Within r²SCAN with HSE06 band edges, interstitial Mg in Mg6ZrO8 in Fm-3m (remark: further charges may be stable; The perfect crystal gains by a distortion that a defect or a carrier set off in another calculation, so it is probably unstable at 0 K, and these numbers are for the undistorted form) is found to have a double donor level (2+/+) above Ev of 4.74 eV and a double donor level (2+/+) below Ec of 1.47 eV.

Within DFT-HSE06, O at the N position paired with F at the N position in wurtzite GaN is found to have a transition level (3+/+) above Ev of 2.04 eV and a transition level (3+/+) below Ec of 1.16 eV.

The H interstitial in CaO11P4 in Cmce was studied in DFT-HSE06, where its transition level (+/-) above Ev equals 4.06 eV and its transition level (+/-) below Ec equals 3.35 eV.

Li at the Zn position in AsPSnZn in I212121 was studied in DD-RSH-CAM, where its acceptor level (0/-) above Ev equals 0.02 eV and its acceptor level (0/-) below Ec equals 1.19 eV.

An O monovacancy paired with Si at the Zr position in monoclinic O2Zr in P21/c was studied in DFT-HSE06, where its transition level (2+/0) above Ev equals 4.03 eV, its transition level (2+/0) below Ec equals 1.17 eV, its acceptor level (0/-) above Ev equals 4.53 eV, its acceptor level (0/-) below Ec equals 0.68 eV, its double acceptor level (-/2-) above Ev equals 5.01 eV and its double acceptor level (-/2-) below Ec equals 0.20 eV.

Within r²SCAN with HSE06 band edges, Br at the S position in AgAlP2S6 in Fdd2 (on the 16b lattice site at 0.02, 0.24, 0.5) (remark: further charges may be stable) is found to have a transition level (+/-) above Ev of 1.73 eV and a transition level (+/-) below Ec of 1.44 eV.

Within r²SCAN+rVV10 with HSE06 band edges, an In monovacancy in Al2As3In in Cc (remark: further charges may be stable) is found to have a transition level (+/2-) above Ev of 0.82 eV, a transition level (+/2-) below Ec of 1.21 eV, a triple acceptor level (2-/3-) above Ev of 1.27 eV and a triple acceptor level (2-/3-) below Ec of 0.77 eV.

Within DFT-HSE06, N at the O position paired with Al at the Si position in O4SiZr in I41/amd (remark: Al_Si–N_O(+4) has rearranged away from the named sites) is found to have a transition level (4+/3+) above Ev of 1.42 eV and a transition level (4+/3+) below Ec of 5.03 eV.

Within r²SCAN with HSE06 band edges, Te vacancy in MoTeO6 in R-3 (remark: further charges may be stable) is found to have a transition level (2+/0) above Ev of 0.47 eV, a transition level (2+/0) below Ec of 2.41 eV, a transition level (0/2-) above Ev of 1.36 eV, a transition level (0/2-) below Ec of 1.51 eV, a transition level (2-/6-) above Ev of 1.92 eV and a transition level (2-/6-) below Ec of 0.96 eV.

A Sb monovacancy in ordoñezite (O6Sb2Zn) was studied in r²SCAN with HSE06 band edges, where its acceptor level (0/-) above Ev equals 2.10 eV, its acceptor level (0/-) below Ec equals 0.66 eV, its transition level (-/3-) above Ev equals 2.73 eV and its transition level (-/3-) below Ec equals 0.04 eV.

Within DFT-HSE06, F on O's site in cerussite (PbCO3) in Pnma (site 8d at 0.09 0.04 0.82) is found to have a transition level (+/-) above Ev of 3.37 eV and a transition level (+/-) below Ec of 1.26 eV.

Within r²SCAN with HSE06 band edges, In on the Ca site in Ca3In2O12Si3 garnet is found to have a donor level (+/0) above Ev of 4.38 eV, a donor level (+/0) below Ec of 1.28 eV, an acceptor level (0/-) above Ev of 4.39 eV and an acceptor level (0/-) below Ec of 1.27 eV.

Mg on the Na site in Mg2Na14Te9 in P-3 (2c lattice site at (0, 0, 0.25) in reduced coordinates) was studied in DFT-HSE06 (remark: further charges may be stable), where its donor level (+/0) above Ev equals 2.95 eV and its donor level (+/0) below Ec equals 0.08 eV.

Within DFT-HSE06, N at the S position in AlCuGeS4 in I-4 is found to have an acceptor level (0/-) above Ev of 1.08 eV and an acceptor level (0/-) below Ec of 1.89 eV.

O at the Sb position in AlGa7Sb8 in F-43m (16e (0.37, 0.37, 0.37)) was studied in r²SCAN+rVV10 with HSE06 band edges (remark: further charges may be stable), where its transition level (+/-) above Ev equals 0.23 eV and its transition level (+/-) below Ec equals 0.69 eV.

Er at the Pd position in Pd3Se8Ta2 in Pbam (at (x, y, z) = (0.14, 0.28, 0), Wyckoff 4g) was studied in DD-RSH-CAM (remark: 4f levels left out), where its donor level (+/0) above Ev equals 0.78 eV and its donor level (+/0) below Ec equals 0.47 eV.

Within r²SCAN+rVV10 with HSE06 band edges, Si at the B position in BBiS4Sn in P21 is found to have a donor level (+/0) above Ev of 1.25 eV, a donor level (+/0) below Ec of 0.80 eV, an acceptor level (0/-) above Ev of 1.59 eV and an acceptor level (0/-) below Ec of 0.47 eV.

Within DD-RSH-CAM, Mg on In's site in InGa2As3 in Cc is found to have an acceptor level (0/-) above Ev of 0.02 eV and an acceptor level (0/-) below Ec of 1.13 eV.

A Cl monovacancy in PbFCl-type ClNdO was studied in DD-RSH-CAM (remark: further charges may be stable; 4f levels left out), where its donor level (+/0) above Ev equals 5.70 eV, its donor level (+/0) below Ec equals 1.54 eV, its acceptor level (0/-) above Ev equals 6.15 eV and its acceptor level (0/-) below Ec equals 1.09 eV.

N vacancy in YAl3N4 in Cm (site 2a at 0.57 0 0.27) was studied in r²SCAN with HSE06 band edges (remark: further charges may be stable), where its triple donor level (3+/2+) above Ev equals 0.67 eV, its triple donor level (3+/2+) below Ec equals 3.04 eV, its double donor level (2+/+) above Ev equals 1.58 eV, its double donor level (2+/+) below Ec equals 2.13 eV, its donor level (+/0) above Ev equals 2.61 eV and its donor level (+/0) below Ec equals 1.10 eV.

Within DD-RSH-CAM, a Se monovacancy in BaCuSe3Y in Cmcm (8f site at (0, 0.36, 0.56)) (remark: further charges may be stable) is found to have a double donor level (2+/+) above Ev of 1.30 eV, a double donor level (2+/+) below Ec of 0.87 eV, a donor level (+/0) above Ev of 1.73 eV and a donor level (+/0) below Ec of 0.44 eV.

Within DFT-HSE06, Mg at the Ga position in luzonite-type As4GaIn3 in P-43m is found to have an acceptor level (0/-) above Ev of 0.03 eV and an acceptor level (0/-) below Ec of 0.55 eV.

The P interstitial in bixbyite In2O3 was studied in DFT-HSE06, where its transition level (5+/4+) above Ev equals 1.86 eV, its transition level (5+/4+) below Ec equals 0.73 eV, its transition level (4+/3+) above Ev equals 2.22 eV, its transition level (4+/3+) below Ec equals 0.37 eV, its triple donor level (3+/2+) above Ev equals 2.37 eV and its triple donor level (3+/2+) below Ec equals 0.23 eV.

Within r²SCAN with HSE06 band edges, Pm at the Mg position in AsMg2P3Si2 in C2 (remark: 4f levels left out) is found to have a donor level (+/0) above Ev of 1.89 eV and a donor level (+/0) below Ec of 0.05 eV.